First-principles data

Q: What does r²SCAN on HSE06 geometries give for a Hf–vacancy defect pair (Hf_{La}–Vac_{O}) in hexagonal La₂O₃ (charge -2, spin 3/2, on the O site with 4 La at a mean 2.39 Å, about C3v symmetry, nucleus: La with 7 O at 2.36 to 2.80 Å, 3.69 Å from the atom with the most spin) (remark: hardly checked against measurements for such a metal; the ground state is unsure; the orbital term is left out, and may be large; the isotropic part lacks core polarization)?
A: The isotropic ¹³⁹La hyperfine coupling a is 58.9 MHz and the axial ¹³⁹La hyperfine coupling b (A∥ = a + 2b) is 6.48 MHz.